Calculated properties

Compound & Space group & Case & Theory & Remark & Result & measured \\
\hline
wolframite-type manganese(II) molybdate & P2/c & - & Boltzmann equation in r2SCAN+U & - & share of the lattice thermal conductivity that is tunnelling between modes at 300 K by the Boltzmann equation in r2SCAN+U 7.67 %; mean width of the phonons, as a share of their frequency, in r2SCAN+U at 300 K 2.4 % & - \\
Na2HgS2 & Pbca & - & r2SCAN+rVV10 & - & shear modulus 10 GPa; Young's modulus 26 GPa & - \\
CaTi(BO3)2 & R-3 & - & Boltzmann equation in r2SCAN+U+rVV10 & - & share of the lattice thermal conductivity that is tunnelling between modes at 300 K by the Boltzmann equation in r2SCAN+U 3.59 %; lattice thermal conductivity in its worst direction at 300 K by the Boltzmann equation in r2SCAN+U 6.91 W/(m K); ratio of the best direction's lattice thermal conductivity to the worst's at 300 K by the Boltzmann equation in r2SCAN+U 1.65; mean width of the phonons, as a share of their frequency, at 300 K by the Boltzmann equation in r2SCAN+U 1.37 %; mean lattice thermal conductivity in r2SCAN+U with dispersion forces at 300 K 9.91 W/(m K) & - \\
CaRhGe & P4/nmm & - & DFT (r2SCAN) & - & bulk modulus 75 GPa & - \\
Cu2FeSiSe4 & Pmn2_1 & - & DFT (r2SCAN) & - & energy of formation -0.37 eV per atom & - \\
chalcopyrite lithium aluminum ditelluride & - & - & r2SCAN+rVV10 & - & bulk modulus 32 GPa & - \\
Bi2O3 & P-421c & - & r2SCANh & - & calculated least direct gap 2.79 eV; calculated band gap with spin-orbit coupling 2.60 eV; density 8.95 g/cm³; energy above competing phases 8 meV/atom & band gap 2.58 eV (β, tetragonal), density 9.14 g/cm³ (β, tetragonal) \\
Y3IrO & Cmcm & - & DFT (r2SCAN) & - & width of the hyperbolic range of photon energy 0.00 eV; chroma C* 9; lightness L* 72; redness a* -2; yellowness b* 8; least plasma energy over polarisations 1.42 eV & - \\
BaAu2S2 & I4_1/amd & - & DFT (r2SCAN) & - & shear modulus 10 GPa; Young's modulus 28 GPa & - \\
Ta3SiC & Cmcm & (150) facet & DFT (r2SCAN) & - & work function 4.14 eV & - \\
ilmenite-type ZnSnO3 & R-3 & temperature: 300 & Boltzmann equation in PET-MAD, on a structure that the potential relaxed and DFT didn't & - & mean lattice thermal conductivity at 300 K by the Boltzmann equation in a learned potential 6.57 W/(m K); lattice thermal conductivity in its best direction at 300 K by the Boltzmann equation in a learned potential 6.94 W/(m K); lattice thermal conductivity in its worst direction at 300 K by the Boltzmann equation in a learned potential 5.85 W/(m K); ratio of the best direction's lattice thermal conductivity to the worst's at 300 K by the Boltzmann equation in a learned potential 1.19; mean lattice thermal conductivity with one isotope of each element at 300 K by the Boltzmann equation in a learned potential 6.67 W/(m K); mean width of the phonons, as a share of their frequency, at 300 K by the Boltzmann equation in a learned potential 2.32 % & - \\
Sc8As6Se & Fm-3m & - & DFT (r2SCAN) & - & density 4.62 g/cm³; energy above competing phases 59 meV/atom; cohesive energy 4.96 eV/atom; states at Fermi level 0.35 per eV per atom & - \\
Fe3Co4Si & R-3m & - & DFT (r2SCAN) & - & energy of formation -0.31 eV per atom & - \\
Bi6MoO12 & R-3 & - & r2SCANh & - & calculated band gap 2.74 eV & - \\
cuprite red copper oxide & - & - & r2SCAN+rVV10 & - & density 6.28 g/cm³; energy above competing phases 49 meV/atom; cohesive energy 4.19 eV/atom & density 6 g/cm³ (293 to 298 K), cohesive energy 1094.4 kJ/mol (298 K) \\
KCu2VSe4 & Ama2 & - & r2SCAN+rVV10 & - & shear modulus 12 GPa; Young's modulus 32 GPa & - \\
LiMn2(PO4)(P2O7) & C2 & - & DFT (r2SCAN) & - & volume 11.7 Å³ per atom & - \\
pyrite-type palladium diantimonide & - & - & linear response in PBEsol & - & electron-phonon coupling λ 0.29 & - \\
AgZn2GaO4 & I-42m & (101) surface & DFT (r2SCAN) & may be polar & surface energy 1.23 J/m² & - \\
KCaV2F9 & C222_1 & - & r2SCAN+U & - & bulk modulus 45 GPa & - \\
CaZn7O8 & P3m1 & - & Meep, on r2SCAN with the gap of HSE06 & - & efficiency of a flat lens's zone at 532 nm 26.6 % & - \\
indium β-alumina (InAl11O17) & - & - & DFT (r2SCAN) & - & free path beyond which half of the heat is carried at 300 K by the Boltzmann equation in r2SCAN 16.3 nm; share of the heat-carrying phonons' scattering that is by four-phonon collisions at 300 K by the Boltzmann equation in r2SCAN 12.0 % & - \\
SnV2O6 & C2/m & - & Boltzmann equation in the hybrid HSE06 & - & share of the lattice thermal conductivity that is tunnelling between modes in HSE06 at 300 K 3.26 %; mean width of the phonons, as a share of their frequency, in HSE06 at 300 K 2.2 % & - \\
KNi3(PO4)(P2O7) & P2_1/c & - & r2SCAN+U & - & shear modulus 51 GPa; Young's modulus 128 GPa & - \\
Lu2ZrO5 & Cmcm & (011) facet & DFT (r2SCAN) & - & surface energy 1.15 J/m² & - \\
β-GaSe & P63/mmc & temperature: 300, bands: hse06, carriers: holes, doping: 19 & r2SCAN's bands fitted to HSE06's (with spin-orbit coupling) & - & band gap of the bands used, in HSE06 with spin-orbit coupling 1.86 eV & - \\
Si2Se & Cmcm & - & B3LYP & without LO-TO splitting & top optical phonon 523 cm⁻¹ & - \\
BaY2(SeO3)4 & P-1 & gap: HSE06, wavelength: 589, thickness: 500 & DFT (r2SCAN) & - & calculated Kane energy of the transition across the least direct gap 0.56 eV & - \\
Zr4NiP & P4/mcc & - & DFT (r2SCAN) & - & spread of the superconducting gap over the Fermi surface in r2SCAN, with any correction for spin-orbit coupling 50 %; London penetration depth without defects in r2SCAN, with any correction for spin-orbit coupling 91 nm; coherence length without defects in r2SCAN, with any correction for spin-orbit coupling 92 nm; product of λ and the phonons' mean square energy in r2SCAN, with any correction for spin-orbit coupling 201 meV²; logarithmic mean energy of the phonons that couple 15.9 meV & - \\
Ba2Sc2O5 & Pbam & (110) facet & DFT (r2SCAN) & - & surface energy 0.83 J/m² & - \\
Mg2Ge3O8 & P4_332 & - & DFT (r2SCAN) & - & hole mass in the heaviest direction 22.42 mₑ; holes' distance to the next band at their edge 0.04 eV; holes' least distance to the next band, among the states near their edge 0.00 eV; distance from the holes' edge to the other spin's 0.00 eV & - \\
CeMo2Si2C & P4/mmm & (102) facet & DFT (r2SCAN) & - & surface energy 1.96 J/m² & - \\